* Hf<sub>3</sub>Ni<sub>4</sub>Ge<sub>2</sub>Si<sub>2</sub> in Immm, No. 71: r2SCAN meta-GGA ΔE<sub>f</sub> -0.81 eV atom⁻¹
* NiFeGaO<sub>4</sub> in Imma, No. 74: r2SCAN meta-GGA ΔE<sub>f</sub> -1.71 eV atom⁻¹
* fergusonite PrNbO<sub>4</sub>: r²SCAN+rVV10 ΔE<sub>f</sub> -3.43 eV atom⁻¹
* hexagonal Hf2AuN in P63/mmc: r2SCAN meta-GGA ΔE<sub>f</sub> -1.18 eV atom⁻¹
* Ag<sub>2</sub>CuPSe<sub>4</sub> in P1, No. 1, no spin: r2SCAN meta-GGA ΔE<sub>f</sub> -0.17 eV atom⁻¹
* AsTeSe in C2/m: r2SCAN meta-GGA ΔE<sub>f</sub> -0.04 eV atom⁻¹
* Pr15SbI16O80 in C2: r2SCAN meta-GGA ΔE<sub>f</sub> -1.49 eV atom⁻¹
* hollandite TiO2 in I4/m: HSE06 hybrid DFT ΔE<sub>f</sub> -3.15 eV atom⁻¹ [observed: TiO2 (phase not stated): formation enthalpy -939.7 kJ/mol (298.15 K)]
* Ni3O2(O2)3 in R-3: r2SCAN meta-GGA ΔE<sub>f</sub> -0.55 eV atom⁻¹
* Cs16Ag8Sc7AlBr48 in Fm-3m: HSEsol ΔE<sub>f</sub> -1.66 eV atom⁻¹
* Pb<sub>4</sub>SnS<sub>5</sub> in R-3m, No. 166: r²SCAN+rVV10 ΔE<sub>f</sub> -0.62 eV atom⁻¹
* kesterite Ag<sub>2</sub>ZnGeSe<sub>4</sub>: r2SCAN meta-GGA ΔE<sub>f</sub> -0.40 eV atom⁻¹
* MgF2 in Pa-3: r2SCAN meta-GGA ΔE<sub>f</sub> -3.78 eV atom⁻¹ [observed: MgF2 (P42/mnm): formation enthalpy -1094 kJ/mol]
* GdMg<sub>2</sub>Sn in P4/mmm, No. 123: r2SCAN meta-GGA ΔE<sub>f</sub> -0.45 eV atom⁻¹
* K2GeTe4 in P21/c: r2SCAN meta-GGA ΔE<sub>f</sub> -0.67 eV atom⁻¹
* Ta<sub>3</sub>W<sub>6</sub>Mo in P4/mmm, No. 123: r2SCAN meta-GGA ΔE<sub>f</sub> -0.12 eV atom⁻¹
* CuHgInTe<sub>3</sub> in C222<sub>1</sub>, No. 20: r²SCAN+rVV10 ΔE<sub>f</sub> -0.28 eV atom⁻¹
* fcc Ir in Fm-3m, No. 225: r2SCAN meta-GGA ΔE<sub>f</sub> 0.00 eV atom⁻¹
* YCu4Ge2 in P42/mnm: r2SCAN meta-GGA ΔE<sub>f</sub> -0.35 eV atom⁻¹
* La<sub>2</sub>MgO<sub>2</sub>Se<sub>2</sub> in Ibam, No. 72: r2SCAN meta-GGA ΔE<sub>f</sub> -2.82 eV atom⁻¹
* Li<sub>3</sub>Cu<sub>3</sub>Al<sub>2</sub> in R3m, No. 160: r2SCAN meta-GGA ΔE<sub>f</sub> -0.19 eV atom⁻¹
* La<sub>3</sub>RhO<sub>6</sub> in R-3, No. 148: r2SCAN meta-GGA ΔE<sub>f</sub> -2.98 eV atom⁻¹
* CoTeO<sub>3</sub> in Pnma, No. 62: r²SCAN+U+rVV10 ΔE<sub>f</sub> -1.21 eV atom⁻¹
* Sc<sub>4</sub>Al<sub>2</sub>O in I4/mmm, No. 139: r²SCAN+rVV10 ΔE<sub>f</sub> -1.15 eV atom⁻¹